{"compound": "Ti-Ir compound TiIr2", "space_group": "Cmmm", "system": "(100) face, 7.7 Å film", "method": "HSE06 hybrid DFT", "density of states N(E) averaged over approximately E_F ± 0.2 eV [states/eV per atom]": 0.530}